Simulation summary

compound; space group; theory; calculated energy gap [eV]
ordered LiCl₀.₅I₀.₅; I4̄2d; hybrid DFT (HSE06); 5.51